| compound | space group | case | functional | remark | theoretical smallest valence-to-conduction band gap at the same k-point [eV] |
|---|---|---|---|---|---|
| HgInPTe | R3m, #160 | +3% biaxial strain in (101̄0), no Poisson relaxation | HSE06 hybrid DFT | doubtful: the gap is so narrow that the bands may be crossed or inverted | 0.135 |